Calculations on Pb₄CdSTe₄ in R3̄m (+2% uniaxial strain along [1-100]) with r²SCAN+rVV10 yield a strain energy of 1.777 meV per atom and a stress along the uniaxial loading direction (positive for tension) of 0.904 GPa.

With optB88-vdW, we obtain for chalcopyrite CuGaSe₂ (+1% biaxial strain in the (100) plane) a strain energy of 0.936 meV per atom and an average in-plane normal stress (+ tensile, − compressive) of 0.633 GPa.

Calculations on Na₂CaHfTe₄ in P2/m (-0.8% biaxial strain in the (001) plane) with optB88-vdW yield a strain energy of -0.089 meV per atom and an average in-plane normal stress (+ tensile, − compressive) of -0.595 GPa.

With PET-OMat-S (machine-learned potential), we obtain for B19 WIr in Pmma (+1.6% biaxial strain in the (001) plane) a strain energy of 15.16 meV per atom and an average in-plane normal stress (+ tensile, − compressive) of 9.824 GPa.

With PET-OMAD-S (machine-learned potential), we obtain for Hf₂TaNbGe₂ in Immm (+3% shear strain between [001] and [010]) a strain energy of 2.998 meV per atom and a shear stress of 1.838 GPa.

Calculations on Sr₂Sc₃InO₈ in Cm (+2.25% biaxial strain in the (100) plane) with SevenNet-0 (machine-learned potential) yield a strain energy of 9.012 meV per atom and an average in-plane normal stress (+ tensile, − compressive) of 4.780 GPa.

With r2SCAN meta-GGA, we obtain for Cs₂MgI₂Cl₂ in I4/mmm (-1.5% uniaxial strain along [100]) a strain energy of 0.540 meV per atom and a stress along the uniaxial loading direction (positive for tension) of -0.311 GPa.

Calculations on 4H-ZnS in P63mc (-1% uniaxial strain along [11-20]) with GGA-PBEsol yield a strain energy of 0.576 meV per atom and a stress along the uniaxial loading direction (positive for tension) of -0.962 GPa.

With GGA-PBEsol, we obtain for delafossite YCuO₂ in R3̄m (+1.6% biaxial strain in the (0001) plane) a strain energy of 4.290 meV per atom and an average in-plane normal stress (+ tensile, − compressive) of 2.989 GPa.

With r2SCAN meta-GGA, we obtain for BiSbIn₂O₆ in Pmn2₁ (+2% uniaxial strain along [001], other dimensions held) a strain energy of 3.266 meV per atom and a stress along the uniaxial loading direction (positive for tension) of 3.768 GPa.

With MACE-MPA-0 (machine-learned potential), we obtain for rhombohedral BiFeO3 in R3c (-3% biaxial strain in the (0001) plane) a strain energy of 21.45 meV per atom and an average in-plane normal stress (+ tensile, − compressive) of -8.753 GPa.

Calculations on AgF₂H in P6₃/mmc (+4.5% shear strain between [1-100] and [0001]) with MACE-MPA-0 (machine-learned potential) yield a strain energy of -0.086 meV per atom and a shear stress of -0.041 GPa.

Calculations on CdHgSeTe in Pm (-0.8% uniaxial strain along [001]) with MACE-MPA-0 (machine-learned potential) yield a strain energy of 0.253 meV per atom and a stress along the uniaxial loading direction (positive for tension) of -0.301 GPa.

Calculations on SiC in Cmmm (+6.75% shear strain between [010] and [100]) with MACE-MPA-0+D3(BJ) (machine-learned potential) (remark: doubtful: it relaxed to a cell whose proportions differ from the given one's by over 8%) yield a strain energy of 1.439 meV per atom and a shear stress of 0.708 GPa.

With r²SCAN+D3(BJ), we obtain for YBiO₂I₂ in P4mm (+3% biaxial strain in the (001) plane, other dimensions held) a strain energy of 19.29 meV per atom and an average in-plane normal stress (+ tensile, − compressive) of 3.985 GPa.

Calculations on monoclinic Ba₂BiSbO₆ (+1% uniaxial strain along [100]) with rVV10 yield a strain energy of 0.737 meV per atom and a stress along the uniaxial loading direction (positive for tension) of 1.556 GPa.